Calculated properties

1. CsCl-type RuSi, (110) facet: RPBE (remark: on (110), next to Ru) transition-state energy ETS for dissociative adsorption of H2 with the RPBE functional 0.12 eV, RPBE dissociative adsorption energy of H2 (adjacent fragments) 0.09 eV